| Compound | Symmetry | Case | Method | Result |
|---|---|---|---|---|
| Ta5W2 | R-3m | - | r²SCAN | lattice constant a 4.631 Å; lattice constant c 19.60 Å; density 17.41 g/cm³; mean distance to the nearest neighbour 2.744 Å; shortest distance between two atoms 2.714 Å |
| GaNiZr$_4$ | I422, tetragonal | - | r²SCAN | lattice constant a 6.711 Å; lattice constant c 5.144 Å |
| Ca2Cu3AlGe4 | P-4m2 | Ga substituting for Ge (site 2 of 3), 5% Ga | r²SCAN | lattice constant a 4.043 Å; lattice constant c 10.80 Å; mean distance from the doped site to its 4 nearest neighbours 2.509 Å; change in volume per atom -0.131 % |
| IrO$_6$Sc$_3$ | R$\bar{3}$, rhombohedral | - | r²SCAN | lattice constant a 8.851 Å; lattice constant c 10.37 Å |
| CdHf$_{11}$Si$_8$ | I4/m, tetragonal | - | r²SCAN | lattice constant a 9.876 Å; lattice constant c 7.331 Å |
| O$_3$VZn | Cmcm, orthorhombic | substitutional N impurity at the O site (4-fold site), 1 in 18 | GGA-PBEsol | lattice constant a 5.266 Å; lattice constant b 10.12 Å; lattice constant c 5.174 Å; mean distance from the doped site to its 4 nearest neighbours 1.938 Å; change in volume per atom -0.266 % |
| Ca$_2$La$_3$Sn$_3$ | P6$_3$/mcm, hexagonal | - | r²SCAN | lattice constant a 9.460 Å; lattice constant c 6.933 Å |
| HfNiZn11 | P-1 | - | r²SCAN | lattice constant a 4.960 Å; lattice constant b 6.547 Å; lattice constant c 6.578 Å |
| Al$_8$Co$_3$Cu$_2$ | Cmmm, orthorhombic | substitutional Rh impurity at the Co site (8-fold site), 1 in 6 | r²SCAN | lattice constant a 8.072 Å; lattice constant b 11.36 Å; lattice constant c 4.053 Å; mean distance from the doped site to its 8 nearest neighbours 2.509 Å; change in volume per atom 1.401 % |
| MoNb$_4$S$_{10}$ | R3m, rhombohedral | - | r2SCAN+D3(BJ) | lattice constant a 3.302 Å; lattice constant c 90.70 Å |
| GaPd$_2$RhSc$_4$ | R$\bar{3}$m, rhombohedral | substitutional Al impurity at the Ga site, 1 in 4 | r²SCAN | lattice constant a 4.657 Å; lattice constant c 22.83 Å; mean distance from the doped site to its 14 nearest neighbours 3.038 Å; change in volume per atom 0.297 % |
| CoGaMnRu | F$\bar{4}$3m, cubic | - | r²SCAN | lattice constant a 5.841 Å; density 9.490 g/cm³; mean distance to the nearest neighbour 2.529 Å; shortest distance between two atoms 2.529 Å |
| K$_2$P$_2$Si | Ibam, orthorhombic | substitutional Na impurity at the K site, 1 in 12 | HSE06 | lattice constant a 6.872 Å; lattice constant b 12.86 Å; lattice constant c 6.107 Å; mean distance from the doped site to its 10 nearest neighbours 3.382 Å; change in volume per atom -1.246 % |
| BiS$_4$Tl$_2$Y | P2/m, monoclinic | substitutional Zr impurity at the Bi site, 1 in 4 | r²SCAN | lattice constant a 6.943 Å; lattice constant b 4.007 Å; lattice constant c 7.944 Å; mean distance from the doped site to its 6 nearest neighbours 2.606 Å; change in volume per atom -1.293 % |
| L10 AlTi | - | substitutional Zr impurity at the Al site, 1 in 16 | r²SCAN | lattice constant a 2.846 Å; lattice constant c 4.028 Å; mean distance from the doped site to its 12 nearest neighbours 2.887 Å; change in volume per atom 1.607 % |
| Cu4Zn8Sn | C2/m | Hg substituting for Zn (14-fold site), 1 in 16 | r²SCAN | lattice constant a 10.06 Å; lattice constant b 8.672 Å; lattice constant c 5.045 Å; mean distance from the doped site to its 14 nearest neighbours 2.910 Å; change in volume per atom 2.013 % |
| Al$_5$In$_3$P$_6$Sb$_2$ | Cm, monoclinic | - | r²SCAN | lattice constant a 7.085 Å; lattice constant b 4.091 Å; lattice constant c 27.11 Å |
| gamma-InSe | R3m, rhombohedral | substitutional Ti impurity at the Se site (site 1 of 2), 1 in 14 | r2SCAN+D3(BJ) | lattice constant a 4.055 Å; lattice constant c 24.08 Å; mean distance from the doped site to its 3 nearest neighbours 2.645 Å; change in volume per atom -3.664 % |
| AgNaSe$_4$Y$_2$ | P2/m, monoclinic | - | r²SCAN | lattice constant a 7.143 Å; lattice constant b 4.132 Å; lattice constant c 7.147 Å |
| C$_2$PtTi$_3$ | P6$_3$/mmc, hexagonal | substitutional B impurity at the C site, 1 in 16 | r²SCAN | lattice constant a 3.052 Å; lattice constant c 18.14 Å; mean distance from the doped site to its 6 nearest neighbours 2.175 Å; change in volume per atom 0.502 % |
| Cu$_2$P$_3$Zr$_2$ | P$\bar{1}$, triclinic | substitutional Sb impurity at the P site (next to 4 Cu and 3 Zr), 1 in 12 | r²SCAN | lattice constant a 3.701 Å; lattice constant b 7.054 Å; lattice constant c 9.355 Å; mean distance from the doped site to its 7 nearest neighbours 2.666 Å; change in volume per atom 2.862 % |
| WNi6Ga | P4/mmm | Si substituting for Ga, 1 in 4 | r²SCAN | lattice constant a 3.562 Å; lattice constant c 7.104 Å; mean distance from the doped site to its 12 nearest neighbours 2.489 Å; change in volume per atom -0.606 % |
| MgLaSn | P-62m | - | r²SCAN | lattice constant a 7.966 Å; lattice constant c 4.675 Å |
| ramsdellite-type O$_2$Ti | - | substitutional Ge impurity at the Ti site, 1 in 8 | HSE06 | lattice constant a 9.407 Å; lattice constant b 2.944 Å; lattice constant c 4.856 Å; mean distance from the doped site to its 6 nearest neighbours 1.905 Å; change in volume per atom -1.283 % |